Relaxed structures from a DFT study of these cases:
- interstitial Br in IrAl (Pm-3m)
- a neutral Al vacancy in IrAl (Pm-3m)
- Br trapped at a vacancy of Al in IrAl (Pm-3m)
- a neutral Ir vacancy in IrAl (Pm-3m)
- Br trapped at a vacancy of Ir in IrAl (Pm-3m)
- Br migration by the interstitial mechanism in IrAl (Pm-3m)

They can include metastable forms, forms that only their symmetry keeps from distorting, and reference structures, such as a clean host or a free molecule. Many lattices were held, and may come from another functional. Learned potentials proposed many of the starting structures, and made any amorphous part.

A supercell (54 Al, 1 Br and 54 Ir atoms), relaxed in r2SCAN:
109
Lattice="8.9813 0 8.9813 0 8.9813 8.9813 -8.9813 0 8.9813" pbc="T T T"
Ir -0.085 2.994 3.296
Al -1.526 1.487 4.543
Al 1.517 1.496 4.53
Ir -2.982 0.006 5.998
Ir -2.979 2.994 6.003
Ir 2.986 2.994 6.035
Ir 0.005 5.997 6.007
Ir 0.008 2.994 6.095
Al -4.436 1.487 7.457
Al -1.474 1.502 7.507
Al 1.495 1.496 7.506
Al 4.459 1.495 7.483
Al -1.474 4.486 7.507
Al 1.495 4.491 7.506
Ir -5.687 2.994 8.894
Ir 5.834 2.994 8.949
Ir 0.001 0.001 8.982
Ir 2.994 0.003 8.983
Ir -2.884 2.994 8.991
Ir 0.026 2.994 9.007
Ir 2.955 2.994 8.994
Ir -2.973 5.997 8.985
Ir 0.001 5.987 8.982
Ir 2.994 5.985 8.983
Al -4.451 1.496 10.497
Al -1.474 1.495 10.477
Al 1.498 1.509 10.479
Al 4.481 1.514 10.479
Al 7.476 1.568 10.46
Al -4.451 4.491 10.497
Al -1.474 4.492 10.477
Al 1.498 4.479 10.48
Al 4.481 4.473 10.479
Al 1.49 7.38 10.471
Al -1.489 7.499 10.475
Al -7.369 0.923 10.59
Ir 0.012 2.994 11.937
Ir 0.004 0.002 11.976
Ir 2.997 0.024 11.979
Ir 5.987 0.016 11.972
Ir -2.945 2.994 11.966
Ir 2.991 2.994 11.973
Ir 5.957 2.994 11.992
Ir -2.973 6.002 11.971
Ir 0.004 5.986 11.976
Ir 2.997 5.964 11.979
Ir 5.987 5.971 11.972
Ir -0.041 8.961 12.026
Ir -5.872 2.993 12.091
Ir -5.899 6.069 12.062
Ir 3.082 8.9 12.062
Al -1.498 1.494 13.44
Al -1.498 4.493 13.44
Al -4.474 1.496 13.487
Al 1.497 1.514 13.463
Al 4.492 1.509 13.473
Al -7.465 4.492 13.511
Al -4.474 4.491 13.487
Al 1.497 4.473 13.463
Al 4.492 4.479 13.473
Al 7.456 4.501 13.525
Al 4.51 7.417 13.491
Al -1.501 7.477 13.48
Al 1.495 7.466 13.486
Al -4.471 7.552 13.491
Ir -0.033 2.994 14.816
Ir -3.029 2.994 14.934
Ir 3.011 2.994 14.938
Ir -3.027 6.021 14.935
Ir 5.954 8.948 14.935
Ir 2.991 0.017 14.97
Ir -5.992 6.002 14.988
Ir 0 5.991 14.95
Ir 2.991 5.971 14.97
Ir 5.999 5.982 14.979
Ir 0.005 8.972 14.988
Ir 2.989 8.967 14.988
Al -1.626 1.382 16.338
Al -1.626 4.606 16.338
Al 4.546 4.501 16.438
Al 1.48 1.57 16.459
Al 1.48 4.418 16.459
Al -4.522 4.493 16.464
Al -7.487 7.499 16.473
Al -4.481 7.476 16.461
Al -1.499 7.494 16.464
Al 1.494 7.47 16.473
Al 4.5 7.493 16.461
Al 7.483 7.476 16.464
Ir -0.436 2.994 17.524
Ir -0.037 0.003 17.925
Ir -0.037 5.984 17.925
Ir 3.047 6.01 17.921
Ir -5.934 8.959 17.921
Ir -3.014 5.992 17.963
Ir -2.973 8.972 17.966
Ir 5.968 8.977 17.963
Br 1.157 2.994 19.126
Al -1.506 4.42 19.442
Al -4.476 7.466 19.458
Al -1.49 7.47 19.456
Al 4.506 7.503 19.458
Al 1.49 7.589 19.452
Al 1.611 5.064 19.571
Ir -0.041 6.008 21.008
Ir -2.973 8.967 20.952
Al -1.501 7.492 22.462
Al 1.496 7.503 22.468
Ir 0 8.977 23.931

A supercell (54 Al, 1 Br and 54 Ir atoms), relaxed in r2SCAN:
109
Lattice="8.9813 0 8.9813 0 8.9813 8.9813 -8.9813 0 8.9813" pbc="T T T"
Al -1.483 1.496 4.468
Al 1.488 1.496 4.581
Ir -2.968 0.004 5.971
Ir 0.006 0.001 5.984
Ir -2.968 2.99 5.97
Ir 0.006 2.993 5.984
Ir 2.995 2.996 6.001
Ir 0.004 5.971 5.983
Al -4.426 1.499 7.471
Al -1.466 1.497 7.478
Al 1.5 1.497 7.494
Al 4.473 1.497 7.502
Al -1.484 4.459 7.484
Al 1.496 4.481 7.494
Ir -2.895 0.016 8.982
Ir 0.026 0.032 8.982
Ir 2.966 0.005 8.982
Ir -5.774 3.039 8.982
Ir -2.903 2.978 8.982
Ir 0.024 2.959 8.982
Ir 2.971 2.991 8.982
Ir 5.886 3.019 8.982
Ir -0.021 5.847 8.982
Ir -3.013 5.95 8.982
Ir 2.996 5.966 8.982
Ir -0.324 8.556 8.982
Al 7.442 1.494 10.416
Al 1.502 7.492 10.415
Al -4.426 1.5 10.493
Al -1.466 1.497 10.486
Al 1.5 1.497 10.47
Al 4.473 1.497 10.462
Al -4.461 4.498 10.475
Al -1.484 4.459 10.48
Al 1.496 4.481 10.47
Al 4.472 4.499 10.472
Al -1.604 7.375 10.56
Al -7.298 1.508 11.024
Ir -2.968 0.004 11.993
Ir 0.006 0.001 11.98
Ir -2.968 2.99 11.994
Ir 0.006 2.993 11.98
Ir 2.995 2.996 11.963
Ir 5.977 2.995 11.969
Ir -5.908 3.068 12.039
Ir -3.011 5.956 11.994
Ir 0.004 5.971 11.98
Ir 2.987 5.983 11.968
Ir -0.032 8.943 11.967
Ir 3.07 8.912 12.032
Al 1.488 1.496 13.383
Al 4.504 4.51 13.427
Al -4.478 7.466 13.435
Al -4.473 1.497 13.494
Al -1.483 1.496 13.496
Al 4.508 1.497 13.451
Al -7.489 4.498 13.473
Al -4.477 4.51 13.519
Al -1.493 4.496 13.472
Al 1.493 4.497 13.472
Al 7.489 4.496 13.473
Al -1.493 7.479 13.475
Al 1.492 7.48 13.469
Al 4.504 7.466 13.51
Ir 3.074 3.068 14.906
Ir -5.911 8.912 14.913
Ir -3.005 2.995 14.976
Ir -0.03 3.031 14.977
Ir -5.995 5.983 14.977
Ir -3.005 6.016 14.958
Ir 0.005 6.004 14.964
Ir 2.987 5.995 14.973
Ir 5.97 5.956 14.952
Ir 2.995 8.98 14.979
Ir 5.973 8.98 14.973
Al 1.683 1.508 15.921
Al -1.59 4.59 16.401
Al 7.377 7.375 16.386
Al -1.539 1.494 16.529
Al -4.509 4.499 16.473
Al 1.508 4.49 16.518
Al 4.52 4.498 16.47
Al -7.48 7.492 16.531
Al -4.458 7.478 16.471
Al -1.482 7.514 16.466
Al 1.495 7.497 16.473
Al 4.468 7.477 16.471
Br 0.974 1.459 17.963
Ir -0.276 3.4 17.963
Ir -3.007 6.023 17.963
Ir 2.993 6.013 17.963
Ir -0.015 6.12 17.963
Ir -5.755 8.945 17.963
Ir 5.869 8.955 17.963
Al 1.509 4.49 19.408
Al -1.59 4.59 19.526
Al -4.458 7.478 19.456
Al -1.481 7.514 19.46
Al 1.495 7.497 19.453
Al 4.468 7.477 19.455
Ir -0.03 3.031 20.95
Ir 2.995 8.98 20.947
Ir -3.005 6.016 20.968
Ir 0.005 6.004 20.962
Ir 2.987 5.995 20.954
Ir 5.973 8.98 20.953
Al -1.493 7.479 22.451
Al 1.492 7.48 22.457
Ir -0.033 8.943 23.96

A supercell (53 Al, 1 Br and 54 Ir atoms), relaxed in r2SCAN:
108
Lattice="8.9813 0 8.9813 0 8.9813 8.9813 -8.9813 0 8.9813" pbc="T T T"
Al -1.489 1.497 4.492
Br 1.498 1.498 4.493
Ir -3.017 0.003 5.985
Ir -0.065 3.066 6.081
Al -4.494 1.497 7.477
Al -1.5 1.497 7.493
Al 1.498 1.497 7.501
Al 4.493 1.497 7.492
Al -1.505 4.499 7.493
Al 1.497 4.499 7.497
Ir -5.988 0.001 8.946
Ir -2.994 0.001 8.982
Ir 0 0.001 9.018
Ir 2.993 0.001 9.018
Ir 5.988 0.001 8.982
Ir -2.994 2.993 8.982
Ir 0 2.993 9.018
Ir 2.993 2.993 9.018
Ir 5.987 2.993 8.982
Ir -2.994 5.988 8.982
Ir -0.001 5.988 8.982
Ir 2.994 5.988 8.982
Al -7.484 1.496 10.463
Al -4.488 1.497 10.472
Al -1.494 1.497 10.486
Al 1.497 1.497 10.491
Al 4.488 1.497 10.486
Al 7.482 1.497 10.471
Al -4.483 4.499 10.471
Al -1.495 4.488 10.486
Al 1.497 4.487 10.487
Al 4.489 4.488 10.486
Al -1.505 7.477 10.471
Al 1.497 7.477 10.468
Ir -5.922 3.066 11.884
Ir -0.064 8.91 11.884
Ir -2.971 0.003 11.979
Ir 0.004 0.005 11.983
Ir 2.989 0.005 11.983
Ir 5.964 0.003 11.979
Ir -2.971 2.991 11.979
Ir 0.004 2.989 11.984
Ir 2.989 2.989 11.984
Ir 5.965 2.991 11.979
Ir -2.994 5.988 11.979
Ir 0.003 5.962 11.979
Ir 2.991 5.961 11.979
Ir 5.987 5.988 11.979
Al -4.499 1.497 13.472
Al -1.491 1.497 13.473
Al 1.497 1.497 13.473
Al 4.485 1.497 13.473
Al -7.485 4.488 13.473
Al -4.497 4.485 13.473
Al -1.494 4.486 13.473
Al 1.497 4.484 13.473
Al 4.487 4.486 13.473
Al 7.492 4.485 13.473
Al -4.494 7.489 13.473
Al -1.49 7.49 13.473
Al 1.497 7.487 13.472
Al 4.484 7.49 13.473
Ir -2.971 0.003 14.967
Ir 0.004 0.005 14.962
Ir 2.989 0.005 14.962
Ir -2.971 2.991 14.967
Ir 0.004 2.989 14.962
Ir 2.989 2.989 14.962
Ir 5.965 2.991 14.967
Ir -5.99 6.014 14.967
Ir -2.994 5.988 14.966
Ir 0.002 5.961 14.967
Ir 2.991 5.961 14.967
Ir 5.988 5.988 14.966
Ir -5.924 3.066 15.061
Ir -0.065 8.91 15.062
Ir 3.059 8.91 15.062
Al -1.494 1.497 16.459
Al 1.497 1.497 16.454
Al -4.483 4.499 16.475
Al -1.496 4.488 16.459
Al 1.497 4.487 16.459
Al 4.489 4.488 16.459
Al -7.485 7.489 16.459
Al -4.492 7.487 16.459
Al -1.505 7.476 16.474
Al 1.497 7.477 16.478
Al 4.499 7.476 16.475
Al 7.486 7.487 16.46
Ir 0 0.001 17.927
Ir 0 2.993 17.927
Ir 2.993 2.994 17.927
Ir -2.994 5.988 17.963
Ir -0.001 5.988 17.963
Ir 2.994 5.988 17.963
Al 1.497 4.499 19.449
Al -1.505 4.499 19.452
Al -4.483 7.476 19.452
Al -1.496 7.487 19.467
Al 1.497 7.489 19.468
Al 4.489 7.487 19.467
Ir -0.064 3.064 20.864
Ir -5.923 8.91 20.865
Ir 0.002 6.014 20.96
Ir 2.991 6.014 20.96
Al -1.494 7.489 22.454
Al 1.497 7.492 22.454
Ir 0.002 6.014 23.948

A supercell (54 Al, 1 Br and 53 Ir atoms), relaxed in r2SCAN:
108
Lattice="8.9813 0 8.9813 0 8.9813 8.9813 -8.9813 0 8.9813" pbc="T T T"
Ir -2.996 0.001 2.998
Ir 2.989 0.001 2.995
Ir -0.031 0.004 3.076
Al -1.494 1.493 4.504
Al 1.489 1.488 4.504
Ir -2.992 0.001 5.99
Ir 0.006 0 6.037
Ir 2.998 0.001 5.991
Ir -2.993 2.992 5.989
Ir 0.001 2.992 5.989
Ir 2.994 2.992 5.991
Al -4.485 1.498 7.482
Al -1.491 1.49 7.491
Al 1.496 1.489 7.491
Al 4.493 1.49 7.491
Al -1.494 4.475 7.488
Al 1.486 4.477 7.494
Ir -5.897 0.006 8.978
Ir -2.96 0 8.982
Ir 0.003 0 8.982
Ir 2.977 0 8.982
Ir 5.969 0.002 8.981
Ir 0.006 2.94 8.982
Ir -2.995 2.991 8.982
Ir 2.999 2.991 8.982
Ir -0.036 5.896 8.979
Ir -2.999 5.982 8.981
Ir 2.989 5.987 8.981
Al -4.485 1.497 10.48
Al -1.491 1.49 10.473
Al 1.496 1.489 10.472
Al 4.493 1.49 10.472
Al 7.486 1.496 10.472
Al -4.488 4.495 10.473
Al -1.493 4.475 10.475
Al 1.486 4.477 10.468
Al 4.494 4.488 10.473
Al -1.499 7.485 10.473
Al -7.457 1.581 10.553
Al 1.529 7.4 10.56
Ir 0.005 0 11.929
Ir -2.992 0.001 11.973
Ir 2.998 0.001 11.972
Ir -5.973 3.015 11.995
Ir -2.992 2.992 11.973
Ir 0.001 2.992 11.975
Ir 2.994 2.992 11.972
Ir 5.984 2.998 11.977
Ir 8.974 3.002 11.984
Ir -2.998 5.985 11.978
Ir -0.008 5.981 11.984
Ir 3.01 5.967 11.996
Al -4.488 1.49 13.476
Al -1.493 1.493 13.46
Al 1.489 1.488 13.459
Al 4.493 1.49 13.468
Al -7.495 4.491 13.472
Al -4.477 4.491 13.473
Al -1.496 4.491 13.472
Al 1.487 4.491 13.472
Al 4.505 4.491 13.473
Al 7.486 4.492 13.472
Al -4.488 7.493 13.469
Al -1.493 7.49 13.485
Al 1.488 7.496 13.485
Al 4.494 7.493 13.476
Ir -0.028 0.004 14.892
Ir 3.007 3.014 14.95
Ir -5.973 5.968 14.949
Ir -2.996 0.001 14.965
Ir 2.989 0.001 14.967
Ir -2.996 2.997 14.967
Ir -0.007 3.003 14.959
Ir -2.993 5.991 14.971
Ir 0.001 5.99 14.97
Ir 2.994 5.991 14.972
Ir 5.984 5.985 14.966
Ir 8.974 5.981 14.959
Al 1.52 1.575 16.393
Al -7.456 7.406 16.387
Al -1.492 1.493 16.474
Al -4.488 4.487 16.471
Al -1.493 4.507 16.47
Al 1.486 4.506 16.475
Al 4.493 4.495 16.471
Al -4.486 7.486 16.465
Al -1.491 7.491 16.472
Al 1.496 7.493 16.473
Al 4.493 7.493 16.472
Al 7.486 7.488 16.472
Ir -2.999 3 17.962
Ir 2.99 2.997 17.962
Ir -0.031 3.08 17.96
Ir -2.995 5.991 17.963
Ir 0.005 6.04 17.963
Ir 2.999 5.991 17.963
Br -8.607 8.96 17.981
Al -1.492 4.506 19.455
Al 1.486 4.506 19.45
Al -4.486 7.487 19.46
Al -1.491 7.491 19.454
Al 1.496 7.493 19.454
Al 4.493 7.493 19.454
Ir -2.993 5.991 20.955
Ir 0.001 5.99 20.956
Ir 2.994 5.991 20.954
Al -1.493 7.49 22.442
Al 1.488 7.495 22.441
